{"formula": "(21-30) Al2S6Ta surface", "sg": "P-31m", "xc": "r²SCAN+D4", "specific surface energy [J/m²]": 0.22}
{"formula": "(01-15) NaO2Zr2 surface", "sg": "R-3m", "xc": "r²SCAN", "specific surface energy [J/m²]": 0.82}
{"formula": "(001) Cu3HgISe48Ti24 surface", "sg": "Pm", "xc": "r²SCAN+rVV10", "specific surface energy [J/m²]": 0.05}
{"formula": "(111) CuPd(HCO3)(NO3)3 surface", "sg": "P21", "xc": "r²SCAN+U+rVV10", "remark": "perhaps lowered by a distortion", "specific surface energy [J/m²]": 0.32}